Formula; Symmetry; System; Method; Remark; Result
NbWIr₂; Pmmm; -; HSE06; doubtful: it includes the strain energy of another functional's geometry; ΔEf -0.48 eV per atom
Sr₂AuO₄; I4/mmm; -; PBEsol+D3(BJ); -; ΔEf -1.83 eV per atom
V₂MoTe₆; C2/m; -; r²SCAN+rVV10; -; mean separation ⟨d⟩ between vanadium and its 8 closest neighbors 2.802 Å
TiSiC2; P3m1; -3% uniaxial strain along [0001], other dimensions held; HSE06; -; computed electronic band gap 1.73 eV